Q: What does DFT (r2SCAN) give for Sc2VPt9 (P4/mmm)?
A: The elastic constant C11 is 336 GPa, the elastic constant C12 is 180 GPa, the elastic constant C13 is 177 GPa, the elastic constant C33 is 333 GPa, the elastic constant C44 is 123 GPa and the elastic constant C66 is 126 GPa.

Task: estimate the DFT (r2SCAN) result for O3-NaRhO2.
Answer: elastic constant C11 298 GPa, elastic constant C12 94.8 GPa, elastic constant C13 77.5 GPa, elastic constant C33 170 GPa, elastic constant C44 65.0 GPa and elastic constant C14 22.3 GPa